DFT results

TASK run on Bi2CdSr2 (space group Cmc21) finished: mean electron mass = 0.10 electron masses
r2SCAN meta-GGA run on Os7W6 (space group R-3m), cell parameters taken from W6Fe7 finished: theoretical band gap = 0.00 eV
HSE06 hybrid DFT run on ilmenite cadmium metastannate (space group R-3), -2% [11-20] uniaxial strain finished: lattice constant c = 15.16 Å, density = 7.175 g/cm³, mean distance to the nearest neighbour = 2.073 Å, shortest distance from Cd to its first shell of neighbours = 2.210 Å, longest distance from Cd to its first shell of neighbours = 2.526 Å, mean transverse strain = 0.764 % [experiment: unstrained CdSnO3 (ilmenite, R-3): a = 5.454, c = 14.968 Å; unstrained CdSnO3 (perovskite type, Pnma): density = 7.615 g/cm³ (X-ray cell volume)]
B3LYP run on TlBiSeTe (space group P-6m2) finished: volume = 35.3 Å³ per atom
HSE06+D3 run on C6H16Al2Cl4N2 (space group P-1), +0.5% uniaxial strain along [010] finished: theoretical band gap = 7.00 eV
r2SCAN meta-GGA run on SnIn2Ag4Sb (space group Pm) finished: density of states within about 0.2 eV of the Fermi level = 0.361 states/eV per atom
HSE06 hybrid DFT run on BiIn2Au (space group R3m), cell parameters taken from AgIn2Bi finished: density of states within about 0.2 eV of the Fermi level = 0.309 states/eV per atom, mean Fermi velocity = 11.17 10⁵ m/s
DFT (PBEsol) run on wurtzite zinc telluride, -3% equibiaxial strain in (11-20) finished: mean electron mass = 0.18 electron masses [experiment: unstrained ZnTe (F-43m): electron mass = 0.12 m_e (average weighted mass)]
DFT (PBEsol) run on SnLa4AsTe2 (space group P2/m) finished: density of states within about 0.2 eV of the Fermi level = 0.370 states/eV per atom, shear modulus (Hill average) = 31.97 GPa, Young's modulus (Hill average) = 81.32 GPa, Poisson's ratio (Hill average) = 0.272, longitudinal speed of sound in a polycrystal = 3.963 km/s, transverse speed of sound in a polycrystal = 2.219 km/s
HSE06 hybrid DFT run on CaAuBi (space group P4/nmm) finished: density of states within about 0.2 eV of the Fermi level = 0.131 states/eV per atom
BEEF-vdW run on TaFeMg2N4 (space group P2/m) (remark: not the ground state; doubtful: it includes the strain energy of another functional's geometry) finished: energy of formation = -0.69 eV per atom
HISS run on Ru2NbTa3 (space group C2/m) finished: theoretical band gap = 0.00 eV
DFT (PBEsol) run on GaMnGe (space group P4/nmm), spin-polarized, FM finished: energy of formation = -0.15 eV per atom
vdW-DF run on K5H4F (space group R-3m) finished: energy of formation = -0.94 eV per atom
HSE06 hybrid DFT run on CdZn2Be3Se3Te3 (space group Cm) finished: theoretical smallest direct gap = 1.839 eV
rVV10+U+SOC run on Na3Ca3Sb2Bi (space group P-62m) finished: mean electron mass = 0.11 electron masses
DFT (PBEsol) run on CuAg (space group P21/m), -1.5% [001] uniaxial strain finished: density of states within about 0.2 eV of the Fermi level = 0.311 states/eV per atom, energy relative to the unstrained cell = 0.860 meV/atom, uniaxial stress, positive in tension = -1.156 GPa
r2SCAN meta-GGA run on Mo4Ti3 (space group I4/mmm) finished: density of states within about 0.2 eV of the Fermi level = 0.995 states/eV per atom, shear modulus (Hill average) = 80.04 GPa, Young's modulus (Hill average) = 209.2 GPa, elastic constant C11 = 359.6 GPa, elastic constant C12 = 100.0 GPa, elastic constant C13 = 112.3 GPa
MACE-MPA-0 (machine-learned potential) run on MoW5Ta (space group Fmm2) finished: energy of formation = -0.03 eV per atom
DFT-LDA run on Na2CsAs (space group R3m) finished: theoretical band gap = 0.00 eV
HSE06 hybrid DFT run on MgAl2O4 (space group R3m), -3.6% uniaxial strain along [11-20] finished: lattice constant c = 56.28 Å, density = 3.655 g/cm³, mean distance to the nearest neighbour = 1.880 Å, shortest distance from Al to its first shell of neighbours = 1.791 Å, longest distance from Al to its first shell of neighbours = 2.073 Å, mean transverse strain = 0.925 % [experiment: unstrained MgAl2O4 (spinel, Fd-3m): density = 3.55 g/cm³ (given as specific gravity)]
DFT (PBEsol) run on Ir2MoIn (space group P4/mmm) finished: elastic Debye temperature = 356.5 K
WC run on SrLi2Hg2P2 (space group R-3m) finished: theoretical band gap = 0.00 eV
DSH run on NaBa2O6At (space group Fm-3m), -3.6% uniaxial strain along [001] finished: theoretical smallest direct gap = 4.495 eV